Calculated properties

Task: estimate the r²SCAN+rVV10 result for a (100) slab of Ga5As2Sb3 (film thickness ~8 Å, {110}-oriented with respect to the parent cubic axes).
Answer: electron affinity 3.96 eV

When CdTe (F-43m) is measured, the electron affinity is 4.5 eV (300 K).
Q: What does AM05 give for the wurtzite CdTe(10-10) surface (P63mc) (film thickness 16.2 Å)?
A: The electron affinity is 4.12 eV.

Q: What does DFT (PBE) give for the Hg2SeTe(11-20) surface (R3m) (film thickness 6.9 Å)?
A: The electron affinity is 4.50 eV.

Q: What does DFT (PBE) give for the (100) surface of monoclinic InGaO3 (C2/m) (6.4 Å film)?
A: The electron affinity is 4.72 eV.

Task: estimate the DFT (LDA) result for the HgSiN2(11-20) surface (P3m1) (film thickness 6.3 Å) (remark: doubtful: the cells may differ in a second way, such as a distortion that only some of them made, so their differences needn't come from the stated change).
Answer: electron affinity 3.42 eV

Q: What does DFT (r2SCAN) give for the ZnCdSe2(11-20) surface (R3m) (film thickness 6.2 Å)?
A: The electron affinity is 3.83 eV.

Q: What does DFT (PBEsol) give for the TaYBa2O6(110) surface (Fm-3m) (film thickness 8.9 Å)?
A: The electron affinity is 3.00 eV.

Task: estimate the HSE06@PBE result for a neutral Se(Ga) center (next to 1 Ga, 1 S and 2 Se) in a sheet of Ga2SeS (supercell size: 36 atoms) (remark: doubtful).
Answer: electron affinity 5.22 eV

Q: What does DFT (LDA) give for a 2D sheet of beta-GaS (1 monolayer)?
A: The electron affinity is 4.09 eV.

Task: estimate the DFT (PBEsol) result for the Al2NP(11-20) surface (R3m) (film thickness 6.9 Å).
Answer: electron affinity 3.96 eV

Q: What does DFT (r2SCAN) give for the Bi2O2Te(101) surface (I4/mmm) (film thickness 3.8 Å)?
A: The electron affinity is 3.61 eV.

Q: What does PBE+D3(BJ) give for the (11-20) surface of LaAgZnAs2 (P3m1) (4.3 Å film)?
A: The electron affinity is 2.88 eV.

Q: What does optB88-vdW give for the (010) surface of InSc2N3 (Immm) (9.1 Å film)?
A: The electron affinity is 3.13 eV.

Q: What does vdW-DF-cx give for a 2D sheet of CaH2O2 (P-3m1) (3 ML)?
A: The electron affinity is 0.77 eV.

Q: What does DFT (r2SCAN) give for the rosiaite-type CaSb2O6(11-20) surface (film thickness 5.3 Å)?
A: The electron affinity is 4.33 eV.

Task: estimate the DFT (LDA) result for the MgNa4Te2Cl2(100) surface (I4/mmm) (film thickness 5.9 Å).
Answer: electron affinity 3.08 eV

Q: What does DFT (LDA) give for the CuBiSeO(100) surface (P4/nmm) (film thickness 3.9 Å)?
A: The electron affinity is 3.62 eV.

Task: estimate the DFT (PBEsol) result for a Fe(Mo) center (next to 3 S, 2 Se and 1 Te) in a sheet of Mo2S2SeTe (x_Fe = 8.33%) (remark: doubtful).
Answer: electron affinity 4.02 eV

Experimentally, SnS2 (P-3m1) has an electron affinity of 4.24 eV.
Task: estimate the hybrid DFT (HSE06) result for a 2D sheet of 2H-SnS2 (P-3m1) (1 monolayer).
Answer: electron affinity 4.93 eV

Q: What does hybrid DFT (HSE06) give for a sheet of BP (P63/mmc) (3 layers)?
A: The electron affinity is 4.91 eV.

Q: What does HSE06@PBE give for the rutile GeO2(001) surface (P42/mnm) (film thickness 5.8 Å)?
A: The electron affinity is 5.40 eV.

Q: What does DFT (PBEsol) give for the (11-20) surface of AuGaTe2 (R3m) (9.1 Å film)?
A: The electron affinity is 4.40 eV.

Q: What does DFT (LDA) give for a 2D sheet of GeSb2Te4 (R3m) (1 monolayer) (remark: doubtful)?
A: The electron affinity is 5.04 eV.

Task: estimate the DFT (PBE) result for the (100) surface of Ga4AlP5 (Imm2) (5.8 Å film).
Answer: electron affinity 4.96 eV

As measured, Te (P3121) has an electron affinity of 4.6 eV.
Q: What does DFT (r2SCAN) give for the Te(0001) surface (P3121) (film thickness 6.0 Å)?
A: The electron affinity is 5.52 eV.

Task: estimate the HSE06@PBE result for the BaNaP(10-10) surface (P-62m) (film thickness 13.6 Å).
Answer: electron affinity 1.62 eV

Task: estimate the DFT (PBE) result for the cubic SrF2(111) surface (film thickness 6.8 Å).
Answer: electron affinity 1.43 eV

Task: estimate the DFT (PBE) result for a (11-20) slab of ZnMgSe2 (film thickness ~10 Å).
Answer: electron affinity 3.60 eV

Task: estimate the optB88-vdW result for the Cu3AuOS(11-20) surface (R3m) (film thickness 6.6 Å).
Answer: electron affinity 4.50 eV

Q: What does hybrid DFT (HSE06) give for a 2D sheet of BiSnSbTe4 (R3m) (2 ML) (remark: doubtful)?
A: The electron affinity is 4.36 eV.

Task: estimate the DFT (PBEsol) result for a (100) slab of TiHfO4 (thickness: approx. 12 Å, indexing: ordered cell, substitution: Te for outermost O).
Answer: electron affinity 4.63 eV

Task: estimate the RPBE result for the (110) surface of antifluorite Li2Se (Fm-3m) (4.3 Å film).
Answer: electron affinity 1.05 eV